Task: estimate the LAK with a full core hole on r2SCAN geometries result for an O atom (neighbours In at 2.02 Å (which has 5 O), In at 2.14 Å (6 O), In at 2.14 Å (6 O)) in amorphous In-Ga-Zn-O (In:Ga:Zn = 2:1:1) (quenched structure 2, no defects, broadening of 1 eV, energy axis shifted so the ZnO peak matches experiment) (remark: such values missed their lab check; a learned potential made the glass).
Answer: onset of the O K-edge absorption (where the cross-section reaches 0.25 Mb) 530.92 eV, centroid of the O K-edge absorption (over 528 to 548 eV) 538.10 eV, peak energy of the O K-edge absorption (1st of 4 peaks) 533.2 eV, peak energy of the O K-edge absorption (2nd of 4 peaks) 535.1 eV, peak energy of the O K-edge absorption (3rd of 4 peaks) 537.6 eV and peak energy of the O K-edge absorption (4th of 4 peaks) 543.6 eV

Task: estimate the r2SCAN meta-GGA result for an O atom (bonded to 1 In, 1 Ga and 1 Zn; 2.90 Å from the defect) at an O vacancy (charge +2; the missing O was bonded to 1 Ga and 2 Zn; nearest metals Zn at 2.2 Å, Ga at 2.3 Å, Zn at 2.5 Å, Zn at 3.1 Å and Ga at 3.7 Å) in amorphous InGaZnO4 of low density (5.53 g/cm³) (remark: not checked against measurements; a learned potential made the glass; without the cell's charged background, about 0.2 eV higher per unit of positive charge; with the core hole its sign may differ).
Answer: initial-state O 1s binding-energy shift (relative to its element's mean in the defect-free film) -0.05 eV and initial-state O 1s binding-energy shift (relative to the same atom without the defect) 0.21 eV

Q: What does scalar-relativistic CCSD(T) give for an isolated pair of neutral K and Zn atoms (lowest electronic state found, relative to the separate atoms) (remark: not checked against measurements)?
A: The interaction energy (3 Å apart) is 0.199 eV and the interaction energy (3.25 Å apart) is 0.061 eV.

Task: estimate the r2SCAN+rVV10 result for a neutral Sn atom on Ga's site in bare GaN(10-10) surface (cell cross-section 1.32 nm² parallel to the surface) (remark: the reference has a trapped carrier, so it depends on that one's depth).
Answer: Bader charge of the Sn atom (in the top atomic layer) 1.47 e, Bader charge of the Sn atom (in the second atomic layer) 2.05 e, Bader charge of the Sn atom (in the third atomic layer) 2.01 e, Bader charge of the Sn atom (in the fourth atomic layer) 2.04 e and Bader charge of the Sn atom (in the sixth atomic layer) 2.05 e